{"compound": "PtCoGeSi", "space_group": "P4mm", "system": "on the lattice of PtTiGeSi", "method": "DFT-PBEsol", "average Fermi velocity [10⁵ m/s]": 2.883, "max. atomic spin moment ms [μB]": 0.099}
{"compound": "VNaS2", "space_group": "R3m, #160", "method": "DFT (LDA)", "remark": "not the ground state", "electronic density of states near the Fermi level (within about 0.2 eV) [states/eV per atom]": 1.034, "average Fermi velocity [10⁵ m/s]": 0.890, "spin polarisation near the Fermi level [%]": 97.94, "max. atomic spin moment ms [μB]": 2.135}
{"compound": "La12Zn3Al", "space_group": "P4/mmm", "method": "PET-MAD-S 1.6 (machine-learned potential)", "frequency of the lowest Γ-point optical mode (negative values denote imaginary frequencies) [cm^-1]": -60.22}
{"compound": "andalusite (Al2SiO5)", "method": "DFT-r2SCAN", "ΔEf [eV atom⁻¹]": -3.3, "lab value": "formation enthalpy = -2589.7 kJ/mol (andalusite, 298 K)"}
{"compound": "SiMnSe4", "space_group": "C2/m", "method": "r2SCAN+rVV10", "volume [Å^3/atom]": 21}
{"compound": "Zn5Cd3S6Se2", "space_group": "P3m1, #156", "method": "DFT-PBEsol", "electron band mass [m_e]": 0.13}
{"compound": "AlIn2P3", "space_group": "C2/m, #12", "method": "DFT-r2SCAN", "volume [Å^3/atom]": 20}
{"compound": "Al2MoTi3", "space_group": "Cmmm, #65", "method": "EAM (force field)", "volume [Å^3/atom]": 18}